Simulation summary

* Sb substituting for Si at the metastable form of the coincidence interface of Si-terminated NiSi2(111) with N-terminated TiN(111), lowest-energy site, one solute atom per 0.88 nm², 7:12 surface unit cell match, twist angle 10.9°, TiN strain -2.8% and -2.8%: DFT (r2SCAN) (remark: an idealized interface, with no sites tried inside the TiN; the clean interface may be only metastable) shortest Sb-N distance from the solute 2.10 Å, shortest Sb-Ni distance from the solute 2.48 Å, shortest Sb-Si distance from the solute 2.81 Å, Bader charge of the Sb solute 0.79 e, Voronoi volume of the Sb solute 16.0 Å³